Computed values

Within r²SCAN ΔSCF, beryllium incorporated on the boron sublattice paired with a nitrogen-site vacancy (Be_B–V_N) in hexagonal BN (at the measured lattice, charge +2, atom: B with 2 N at 1.33 to 1.34 Å, 1.9 Å from the defect) (remark: such values missed their lab check, which had only other elements; less sure, as charge may have moved towards the hole) is found to have a B 1s binding energy shift with respect to the pristine bulk of 3.33 eV and a final-state contribution to the B 1s core-level shift relative to the perfect crystal of -0.45 eV.